{"compound": "monoclinic AuAl", "space_group": "P2₁/m", "system": "native Au interstitial (Auᵢ), β = 92°", "method": "PBEsol + defect scattering theory", "remark": "not checked against measurements", "residual resistivity in the dilute limit (averaged over directions) [μΩ cm per at.%]": 10.2}
{"compound": "elementary step SiH₂* → SiH* + H* at the Ni/Si-terminated (111) surface of NiSi", "method": "r2SCAN+rVV10//rev-vdW-DF2", "remark": "the same calculation in rev-vdW-DF2 missed its lab check; the saddle has no imaginary mode on a rigid slab; the surface itself rearranges", "activation barrier from the adsorbed reactant [eV]": 0.25}
{"compound": "Ru(0001) slab with H adatoms in threefold fcc sites at full monolayer coverage", "system": "C atom (in C11H24HfN3, which has no bond to the surface; bonded to 3 H and N; 7.1 Å above the adsorbate-free surface's top heavy atom; one of 5 alike) of reacted HfCp(NMe2)3 (turned into C11H24HfN3 (with H from the slab, with no bond to the surface)), coverage 0.99 × 10¹⁴ cm⁻²", "method": "PBEsol ΔSCF on r2SCAN+rVV10 geometries", "remark": "not checked against measurements; other products may be lower; the hole is probably overscreened in this small cell; a charge-transfer final state, so the main line may lie higher", "core-level C 1s binding-energy shift (relative to C bonded to 3 H and N in gaseous HfCp(NMe2)3, after adding the adsorbate-free surface's work function) [eV]": 1.42}
{"compound": "layered hexagonal AlN alloyed with Y (16.7% of the cation sublattice), flat layers imposed", "system": "in-plane lattice fixed to that of wurtzite (0001) at +2% biaxial strain, one Al₄₀Y₈N₄₈ special quasirandom structure", "method": "r2SCAN+rVV10", "remark": "not checked against measurements", "energy relative to the wurtzite film [meV per formula unit]": 277.3}
{"compound": "the reaction CO2* → CO* + O* on Ir(111) precovered with 5.8 CO per nm²", "system": "1.03 nm² cell", "method": "harmonic transition-state theory on RPBE//rev-vdW-DF2", "log10 of the forward rate constant in s⁻¹ (200 °C)": -4.1, "log10 of the forward rate constant in s⁻¹ (300 °C)": -1.6, "log10 of the forward rate constant in s⁻¹ (400 °C)": 0.2, "log10 of the backward rate constant in s⁻¹ (300 °C, per site at unit coverages)": 1.7, "log10 of the reaction probability per collision from the gas (300 °C, if the layer doesn't block it)": -16.3}
{"compound": "bare Cu(111) slab", "system": "surface Cu atom (bonded to 9 Cu, and to N of the adsorbate; 0.2 Å above the adsorbate-free surface's top heavy atom) beside intact adsorbed imidazole, coverage 1.14 × 10¹⁴ cm⁻²", "method": "PBEsol ΔSCF on r2SCAN+rVV10 geometries", "remark": "its lab check passed, but had no case like this", "core-level Cu 2p3/2 binding energy (from the Fermi level, calibrated to one measured line) [eV]": 932.59, "core-level Cu 2p3/2 binding-energy shift (relative to the substrate's own line) [eV]": -0.22}
{"compound": "InGaZnO₄ (amorphous, quench rate = 270 K/ps)", "system": "In atom (bonded to 5 O at 2.02 to 2.31 Å), non-defective cell, melt-quench realization 7", "method": "r2SCAN with semicore states", "remark": "such values missed their lab check, which had only other elements; a learned potential made the glass", "quadrupole coupling C_Q of ¹¹⁵In [MHz]": -286}
{"compound": "α-quartz SiO₂", "space_group": "P3₂21", "system": "H–Mg complex (Hᵢ–Mg_{Si}), charge 0, spin 1/2, about C1 symmetry, nucleus: O with 2 Si at 1.61 Å, 2.62 Å from the atom with the most spin", "method": "HSE06 hybrid DFT", "net p spin on the atom (in its PAW sphere) [electrons]": 0.012}